{"formula": "Au4 Pd3 Ti2", "sg": "C2/m", "xc": "DFT-r2SCAN", "ε_2^inter(3 eV)": 27, "ε_2^inter(5 eV)": 5.9}
{"formula": "Au1 Ba6 Sr2", "sg": "Fm-3m", "xc": "DFT-r2SCAN", "number of electrons in occupied 5p states per Ba atom": 6.0, "E_F-referenced center of mass of the occupied Ba 5p partial DOS [eV]": -14.76, "number of electrons in occupied 5d states per Au atom": 9.8, "E_F-referenced center of mass of the occupied Au 5d partial DOS [eV]": -5.09}